DFT results

TASK gives Mn substituting for Nb in 2H-NbS2 in P63/mmc (1 in 8) a density of states N(E) averaged over approximately EF ± 0.4 eV of 0.539 states/eV per atom, an electron spin polarization in an energy window around EF of -9.29 %, a net spin magnetization integrated over the cell of 1.694 Bohr magnetons and a highest spin moment of any atom of 3.252 Bohr magnetons.
r2SCAN gives the neutral Y self-interstitial in Y8NSe3S3 in #166 (calculated in a cell of 30 atoms) a density of states N(E) averaged over approximately EF ± 0.4 eV of 0.411 states/eV per atom.
HISS predicts that a neutral Pd vacancy (site 4 of 4) in Ca3MgPd8 in #8 (calculated in a cell of 36 atoms) has a density of states N(E) averaged over approximately EF ± 0.4 eV of 0.308 states/eV per atom.
r2SCAN gives MnFe2PtNi2 in #47 a density of states N(E) averaged over approximately EF ± 0.4 eV of 0.577 states/eV per atom and a highest spin moment of any atom of 3.798 Bohr magnetons.
r2SCAN gives Hf-site Re in AlB2-type HfB2 in #191 (substituted fraction x = 1/8) a density of states N(E) averaged over approximately EF ± 0.4 eV of 0.178 states/eV per atom.
HSE06 gives BaYPt2P2 in #164 a density of states N(E) averaged over approximately EF ± 0.4 eV of 0.225 states/eV per atom.
BLYP gives AgCu5Zn4 in #123 (remark: doubtful) a density of states N(E) averaged over approximately EF ± 0.4 eV of 0.237 states/eV per atom.
MS-B86bl gives Ir2ZnGa in #225 (remark: doubtful) a density of states N(E) averaged over approximately EF ± 0.4 eV of 0.328 states/eV per atom.
optB88-vdW gives Hf2CSi in #194 a density of states N(E) averaged over approximately EF ± 0.4 eV of 0.342 states/eV per atom.
r²SCAN+SOC gives Nb-site Hf (site 2 of 2) in Ti2WNb2C5 in #160 (substituted fraction x = 1/8) (remark: doubtful: the cells may differ in a second way, such as a distortion that only some of them made, so their differences needn't come from the stated change) a density of states N(E) averaged over approximately EF ± 0.4 eV of 0.283 states/eV per atom.
r2SCAN predicts that TaNb2Mo3 in Cmm2 has a density of states N(E) averaged over approximately EF ± 0.4 eV of 0.708 states/eV per atom.
SOGGA predicts that IrRhCo10Ni2 in #6 has a density of states N(E) averaged over approximately EF ± 0.4 eV of 1.233 states/eV per atom, an electron spin polarization in an energy window around EF of -48.44 % and a highest spin moment of any atom of 1.754 Bohr magnetons.
HSE06 gives Mg14InGa in #123 (remark: doubtful) a density of states N(E) averaged over approximately EF ± 0.4 eV of 0.335 states/eV per atom.
HSE06 gives Zr2MnIr2CuAl2 in #115 a density of states N(E) averaged over approximately EF ± 0.4 eV of 0.258 states/eV per atom.
r2SCAN predicts that Sc3Ir2In3 in #189 has a density of states N(E) averaged over approximately EF ± 0.4 eV of 0.576 states/eV per atom.
HSE12s+SOC predicts that Ca-site Sr in CaIrAl4Si2 in #123 (substituted fraction x = 1/4) has a density of states N(E) averaged over approximately EF ± 0.4 eV of 0.177 states/eV per atom.
r2SCAN predicts that CaRhCoP2 in I-4m2 has a density of states N(E) averaged over approximately EF ± 0.4 eV of 0.428 states/eV per atom, an electron spin polarization in an energy window around EF of 19.17 % and a highest spin moment of any atom of 1.117 Bohr magnetons.
r2SCAN gives Ir-site Au in Ca2Ir2GaAl in #15 (substituted fraction x = 1/8) a density of states N(E) averaged over approximately EF ± 0.4 eV of 0.406 states/eV per atom.
r²SCAN-L gives Ru-site Bi in BaSrRu2O6 in #121 (substituted fraction x = 1/6) a density of states N(E) averaged over approximately EF ± 0.4 eV of 0.311 states/eV per atom, an electron spin polarization in an energy window around EF of -47.87 %, a net spin magnetization integrated over the cell of 10.9 Bohr magnetons and a highest spin moment of any atom of 1.774 Bohr magnetons.
r²SCAN+SOC predicts that Fe substituting for Al in γ-TiAl in P4/mmm (25% Fe) (remark: doubtful: the run may have ended in a false, metastable or unconverged electronic or spin state) has a density of states N(E) averaged over approximately EF ± 0.4 eV of 0.932 states/eV per atom, a net spin magnetization integrated over the cell of 3.493 Bohr magnetons, a highest spin moment of any atom of 2.649 Bohr magnetons and a magnitude of the largest atomic orbital magnetic moment of 0.046 Bohr magnetons.
HSE06 gives S substituting for F in SrMoF6 in Fm-3m (1 in 24) a density of states N(E) averaged over approximately EF ± 0.4 eV of 0.000 states/eV per atom, a net spin magnetization integrated over the cell of 7 Bohr magnetons and a highest spin moment of any atom of 1.284 Bohr magnetons.
HSE06 predicts that HfPtZn in #189 has a density of states N(E) averaged over approximately EF ± 0.4 eV of 0.486 states/eV per atom, a VRH shear modulus G of 59.09 GPa, an E_VRH of 158.2 GPa, an elastic modulus C11 of 247.2 GPa, an elastic modulus C12 of 136.9 GPa and an elastic modulus C13 of 132.2 GPa.
MS0 gives Sr-site Ca in SrMg6Al2 in #123 (substituted fraction x = 1/4) a density of states N(E) averaged over approximately EF ± 0.4 eV of 0.398 states/eV per atom.
LDA predicts that a neutral interstitial F atom in Ge5Si2C in #6 (calculated in a cell of 32 atoms) has a density of states N(E) averaged over approximately EF ± 0.4 eV of 0.139 states/eV per atom.